Computed values

Cu5NiPt4 (1 1 0) in C2/m, no. 12, 10.9 Å slab by optPBE-vdW => E_vac − EF 5.26 eV
PtNiCoSi3 in Pm, no. 6 by DFT-PBEsol => volume per atom 12.2 A^3/atom
4H(b)-TaSe2, Cu_Ta center (site 2 of 2), substituted fraction x = 1/12 by r2SCAN+D3(BJ) => DOS within ~0.4 eV of EF 0.542 states/eV per atom
rock-salt ZrC by OFR2 => DOS within ~0.4 eV of EF 0.151 states/eV per atom
Ir2FeCr in Pmm2, no. 25 by PBEsol+DMFT => maximum PM-phase persistent d-shell moment 0.445 Bohr magnetons, max. d-shell μ_inst 2.028 Bohr magnetons
CoIrLaO6 in P312, no. 149, neutral H_i center, 27-atom simulation cell, with respect to the elemental phases by DFT-PBEsol => energy of formation -0.82 eV
TiN by DFT-r2SCAN => DOS within ~0.4 eV of EF 0.411 states/eV per atom
Cd2Mg2KAs3 (11-20) in R-3m, no. 166, 4.4 Å slab by DFT (LDA) => electron affinity 3.06 eV
Ir4YGe6 in I-42m, no. 121 by DFT-r2SCAN => DOS within ~0.4 eV of EF 0.274 states/eV per atom
SnHf4C2As in P-6m2, no. 187, neutral Vac_Hf center (site 1 of 2), 32-site supercell by DFT-r2SCAN => average displacement of first-nearest-neighbor atoms away from the defect site 0.136 Å, max. displacement of host atoms 0.138 Å
CdTiTeO6 in P312, (11-20) surface, 10.3 Å film by HSEsol => ionisation energy 8.61 eV
Y8Te in P-62m, no. 189, neutral Vac_Y center (13-fold site), 27-site supercell by DFT-r2SCAN => DOS within ~0.4 eV of EF 1.180 states/eV per atom
FeSeS in P21/c, no. 14, neutral Se_S center, 24-site supercell by DD-RSH-CAM => theoretical largest spacing between adjacent energy levels near the Fermi level 2.280 eV, theoretical energy separation between the highest filled and lowest empty states 2.280 eV
LaIr2SnSb in P4/nmm by MACE-MPA-0 (machine-learned potential) => compression modulus 120 GPa
Ir2K3O6 in R-3, no. 148, neutral Vac_Ir center (site 1 of 3), 44-site supercell by revM06 => theoretical largest spacing between adjacent energy levels near the Fermi level 2.029 eV, theoretical energy separation between the highest filled and lowest empty states 2.029 eV, net magnetic moment of the simulation cell (spin only) 3 Bohr magnetons
CuSr2F8 in C2/m, no. 12 by DFT-PBEsol => maximum local spin moment 0.498 Bohr magnetons, optical transition energy (median) 1.783 eV